DFT results

According to hybrid DFT (HSE06), GaLiSi$_2$O$_6$ clinopyroxene(0 0 1) (C2/c, #15) (9.9 Å thick film) has a mean distance to the nearest neighbour of 1.661 Å, a distance between the film's outermost nuclei of 9.348 Å and a shortest distance between two atoms of 1.556 Å.
According to HISS, HfTi4N4 (I4/m) has a density of states within about 0.4 eV of the Fermi level of 0.350 states/eV per atom.